At the r2SCAN level, AgBiF$_{2}$Se [Cmcm] shows an electron density of states mass of 0.54 m_e, an effective density of conduction states at 300 K of 9.8e+18 per cm³, a distance to the next conduction band of 0.18 eV, a hole mass of 0.62 m_e, a hole density of states mass of 0.83 m_e and an effective density of valence states at 300 K of 1.9e+19 per cm³. According to r2SCAN+U, Sr2YMoO6 [P21/c] has an electron density of states mass of 0.99 m_e, an effective density of conduction states at 300 K of 2.5e+19 per cm³, a distance to the next conduction band of its spin of 0.00 eV, a distance to the conduction bottom of the other spin of 0.53 eV, a hole mass of 3.7 m_e and a hole density of states mass of 3.1 m_e. According to r2SCAN+rVV10, Ba$_{2}$BrO$_{2}$SSb [P2$_{1}$/m] has an electron density of states mass of 1.4 m_e, an effective density of conduction states at 300 K of 4.4e+19 per cm³, a distance to the next conduction band of 0.79 eV, a hole mass of 2.5 m_e, a hole density of states mass of 4.9 m_e and an effective density of valence states at 300 K of 2.7e+20 per cm³. According to r2SCAN+rVV10, As$_{2}$CsMg$_{2}$Na [P4mm] has an electron density of states mass of 0.18 m_e, an effective density of conduction states at 300 K of 1.9e+18 per cm³, a distance to the next conduction band of 1.07 eV, a hole mass of 0.77 m_e, a hole density of states mass of 2.8 m_e and an effective density of valence states at 300 K of 1.2e+20 per cm³. According to r2SCAN, FeGa$_{2}$S$_{2}$Se$_{2}$ [C2] has an electron density of states mass of 3.2 m_e, an effective density of conduction states at 300 K of 1.4e+20 per cm³, a distance to the next conduction band of its spin of 0.48 eV, a hole mass of 5.6 m_e, a hole density of states mass of 7.7 m_e and an effective density of valence states at 300 K of 5.3e+20 per cm³. At the r2SCAN+rVV10 level, CaCl$_{8}$Li$_{2}$Th [P-1] shows an electron density of states mass of 22 m_e, an effective density of conduction states at 300 K of 2.6e+21 per cm³, a distance to the next conduction band of 0.04 eV, a hole mass of 7.6 m_e, a hole density of states mass of 8.3 m_e and an effective density of valence states at 300 K of 6e+20 per cm³. According to r2SCAN+U+rVV10, BaIMnO$_{2}$ [Cmcm] has an electron density of states mass of 6.4 m_e, an effective density of conduction states at 300 K of 4.1e+20 per cm³, a distance to the next conduction band of its spin of 0.48 eV, a hole mass of 1.2 m_e, a hole density of states mass of 3.6 m_e and an effective density of valence states at 300 K of 1.7e+20 per cm³. At the r2SCAN+rVV10 level, Na2Bi2US6 [C2/m] shows an electron density of states mass of 7.5 m_e, an effective density of conduction states at 300 K of 5.1e+20 per cm³, a distance to the next conduction band of its spin of 0.00 eV, a hole mass of 10 m_e, a hole density of states mass of 7.0 m_e and an effective density of valence states at 300 K of 4.6e+20 per cm³. According to r2SCAN, Cs2RbZrOF5 [I4mm] has an electron density of states mass of 0.50 m_e, an effective density of conduction states at 300 K of 8.9e+18 per cm³, a distance to the next conduction band of 0.13 eV, a hole mass of 3.4 m_e, a hole density of states mass of 18 m_e and an effective density of valence states at 300 K of 1.9e+21 per cm³. At the r2SCAN+rVV10 level, As$_{2}$CsCu$_{3}$Rb$_{2}$ [R-3m] shows an electron density of states mass of 1.0 m_e, an effective density of conduction states at 300 K of 2.6e+19 per cm³, a distance to the next conduction band of 0.28 eV, a hole mass of 1.2 m_e, a hole density of states mass of 3.5 m_e and an effective density of valence states at 300 K of 1.6e+20 per cm³. According to r2SCAN+rVV10, C$_{20}$H$_{15}$NO [P-1] has an electron density of states mass of 6.0 m_e, an effective density of conduction states at 300 K of 3.7e+20 per cm³, a distance to the next conduction band of 0.23 eV, a hole mass of 14 m_e, a hole density of states mass of 8.8 m_e and an effective density of valence states at 300 K of 6.5e+20 per cm³. According to r2SCAN, Ca3Ge2As4 [P21/c] has an electron density of states mass of 1.3 m_e, an effective density of conduction states at 300 K of 3.9e+19 per cm³, a distance to the next conduction band of 0.00 eV, a hole mass of 0.59 m_e, a hole density of states mass of 0.62 m_e and an effective density of valence states at 300 K of 1.2e+19 per cm³. According to r2SCAN+rVV10, AgCl$_{6}$RbTe [P312] has an electron density of states mass of 3.1 m_e, an effective density of conduction states at 300 K of 1.3e+20 per cm³, a distance to the next conduction band of 0.15 eV, a hole mass of 15 m_e, a hole density of states mass of 15 m_e and an effective density of valence states at 300 K of 1.5e+21 per cm³. At the r2SCAN+rVV10 level, C$_{24}$H$_{20}$CdN$_{10}$O$_{6}$ [P-1] shows an electron density of states mass of 5.6 m_e, an effective density of conduction states at 300 K of 3.3e+20 per cm³, a distance to the next conduction band of 0.11 eV, a hole mass of 2.3 m_e, a hole density of states mass of 2.7 m_e and an effective density of valence states at 300 K of 1.1e+20 per cm³. At the r2SCAN+rVV10 level, C26H48Cl2P2Pd [P1] shows an electron density of states mass of 6.3 m_e, an effective density of conduction states at 300 K of 3.9e+20 per cm³, a distance to the next conduction band of 1.30 eV, a hole mass of 16 m_e, a hole density of states mass of 10 m_e and an effective density of valence states at 300 K of 7.9e+20 per cm³. At the r2SCAN+rVV10 level, C$_{38}$H$_{32}$O$_{4}$Si$_{4}$ [P-1] shows an electron density of states mass of 1.9 m_e, an effective density of conduction states at 300 K of 6.5e+19 per cm³, a distance to the next conduction band of 0.29 eV, a hole mass of 6.0 m_e, a hole density of states mass of 5.8 m_e and an effective density of valence states at 300 K of 3.5e+20 per cm³. At the r2SCAN level, H$_{4}$KNa$_{3}$ [I4/mmm] shows an electron density of states mass of 0.87 m_e, an effective density of conduction states at 300 K of 2e+19 per cm³, a distance to the next conduction band of 0.83 eV, a hole mass of 2.6 m_e, a hole density of states mass of 8.1 m_e and an effective density of valence states at 300 K of 5.8e+20 per cm³. According to r2SCAN, Ba2Gd2O5 [P4mm] has an electron density of states mass of 0.79 m_e, an effective density of conduction states at 300 K of 1.7e+19 per cm³, a distance to the next conduction band of its spin of 0.26 eV, a hole mass of 1.0 m_e, a hole density of states mass of 6.8 m_e and an effective density of valence states at 300 K of 4.4e+20 per cm³. According to r2SCAN, F$_{8}$Pb$_{2}$Pt [C2/m] has an electron density of states mass of 2.8 m_e, an effective density of conduction states at 300 K of 1.2e+20 per cm³, a distance to the next conduction band of 0.91 eV, a hole mass of 2.1 m_e, a hole density of states mass of 2.1 m_e and an effective density of valence states at 300 K of 7.9e+19 per cm³. According to r2SCAN+rVV10, OPoRa$_{2}$ [P4/nmm] has an electron density of states mass of 0.41 m_e, an effective density of conduction states at 300 K of 6.6e+18 per cm³, a distance to the next conduction band of 0.10 eV, a hole mass of 0.96 m_e, a hole density of states mass of 2.9 m_e and an effective density of valence states at 300 K of 1.2e+20 per cm³. At the r2SCAN+U level, KNiAl$_{2}$(PO$_{4}$)$_{3}$·2H$_{2}$O [C2/c] shows an electron density of states mass of 23 m_e, an effective density of conduction states at 300 K of 2.9e+21 per cm³, a distance to the next conduction band of its spin of 0.00 eV, a distance to the conduction bottom of the other spin of 0.84 eV, a hole mass of 10 m_e and a hole density of states mass of 6.6 m_e. According to r2SCAN, silver orthogermanate (Ag$_{4}$GeO$_{4}$) [P-1] has an electron density of states mass of 0.44 m_e, an effective density of conduction states at 300 K of 7.3e+18 per cm³, a distance to the next conduction band of 1.64 eV, a hole mass of 3.4 m_e, a hole density of states mass of 5.7 m_e and an effective density of valence states at 300 K of 3.4e+20 per cm³. At the r2SCAN+U level, CoCr$_{2}$Fe$_{3}$O$_{24}$P$_{6}$ [R3] shows an electron density of states mass of 20 m_e, an effective density of conduction states at 300 K of 2.2e+21 per cm³, a distance to the next conduction band of its spin of 0.00 eV, a distance to the conduction bottom of the other spin of 1.09 eV, a hole mass of 7.3 m_e and a hole density of states mass of 9.2 m_e. According to r2SCAN, Cs$_{2}$F$_{6}$TlY [Fm-3m] has an electron density of states mass of 2.7 m_e, an effective density of conduction states at 300 K of 1.1e+20 per cm³, a distance to the next conduction band of 0.49 eV, a hole mass of 1.3 m_e, a hole density of states mass of 3.0 m_e and an effective density of valence states at 300 K of 1.3e+20 per cm³.